Computed values

triclinic KTaH₂Cl₈ in P1̄, no. 2 / r2SCAN+rVV10 / band centre from the valence band top (filled shells, Cl 3p) -1.48 eV
FeNi2Pt9 in P4/mmm / r2SCAN / plasma frequency 5.48 eV / rms Fermi velocity 3.85 ×10⁵ m/s / resistivity times mean free path 7.73 ×10⁻¹⁶ Ω m² / lowest plasma frequency 4.99 eV / highest plasma frequency 5.71 eV / resistivity times mean free path along best axis 7.08 ×10⁻¹⁶ Ω m²
CaTe2O5 in Pbcn / r2SCAN / field gradient Vzz (Ca) -0.80 ×10²¹ V/m² / field gradient's asymmetry (Ca) 0.43 / quadrupole coupling size (Ca) 0.787 MHz / highest NQR line (Ca) 0.166 MHz / field gradient Vzz (Te) -49.2 ×10²¹ V/m² / field gradient's asymmetry (Te) 0.61
hexagonal ZrCoGa in P6̄2m, no. 189 / r2SCAN / nearest neighbours (Co–Ga) 2.48 Å / nearest neighbours (Zr–Co) 2.70 Å
orthorhombic Mo₂FePt in Pmmm, no. 47 / r2SCAN / sizes of spin moments (with spin-orbit coupling, Fe) 2.50 μB
tetragonal Ba₂TaVO₆ in I4/mmm, no. 139 / r2SCAN+SOC / orbital moments (spins along c, V) 0.000 μB / orbital moments (spins along a, V) -0.061 μB
TlRhF6 in C2/m / r2SCAN+rVV10 / energy above hull 72 meV/atom / cohesive energy 3.56 eV/atom / density 6.59 g/cm³ / formation energy with spin-orbit coupling -1.861 eV/atom
ScMg3Rh3 in Cmmm / r2SCAN / volume 17.4 Å³/atom
La4CuZn3 in P4/mmm / r2SCAN (remark: metallic, and in good metals electrons carry most of the heat) / bulk over shear modulus 2.06 / longitudinal sound speed 3.58 km/s / transverse sound speed 1.94 km/s / mean sound speed 2.17 km/s / Debye temperature 218 K / minimum lattice thermal conductivity 0.47 W/(m K)
tetragonal Rb₂TiMoN₄ in I4̄, no. 82 / r2SCAN / formation energy -0.91 eV/atom
orthorhombic Cs₂PdPo₂ in Immm, no. 71 / r2SCAN+rVV10 / electron density of states mass 1.8 m_e / effective density of conduction states at 300 K 6.1e+19 per cm³ / distance to the next conduction band 2.12 eV / hole mass 0.57 m_e / hole density of states mass 1.7 m_e / effective density of valence states at 300 K 5.5e+19 per cm³
hexagonal Y₃Ir₂PdIn₃ in P6̄2m, no. 189 / r2SCAN / unscreened plasma energy of free electrons 3.92 eV / least unscreened plasma energy over polarisations 3.12 eV / lowest plasmon 13.74 eV / sunlight absorbed by an opaque piece 41 % / daylight through a 10 nm film 27 % / width of hyperbolic range 0.00 eV
NaAlF5 in C2/c / r2SCAN / magnetisation 0.13 T
Sn4Se3S in Pm / r2SCAN+rVV10 / shear modulus 20.2 GPa / Young's modulus 49.7 GPa / Poisson ratio 0.23 / density 5.81 g/cm³ / hydrostatic bulk modulus 29.3 GPa / universal anisotropy index 1.6
monoclinic molybdenum oxytribromide in P2₁/c, no. 14 / r2SCAN+U+rVV10 / hole mass (at 2° from the normal to the ab plane) 3.3 m_e / hole mass (along b) 3.4 m_e / hole mass (at 2° from a) 31 m_e
orthorhombic LaNbNi₂Sn₂ in Pmn2₁, no. 31 / r2SCAN / mean electron effective mass 0.77 m_e